crystal  space group  system  theory  near-Fermi-level density of states (DOS, window half-width ≈ 0.4 eV) [states/eV per atom]
hexagonal CaRh6As4  P-6m2  Zn at the As position (Zn_As) (9-fold site), 1-in-12 replacement  r²SCAN+SOC  0.465
Zr3Ta2AlC2  P3m1  Zn substituting for Al, 1 in 4  DFT-r2SCAN  0.613
tetragonal HfTi5N6  P4/mmm  -  optB88-vdW  0.418
hexagonal Zr3O  P6322  Re at the Zr position (Re_Zr), 1-in-18 replacement  r²SCAN+SOC  0.613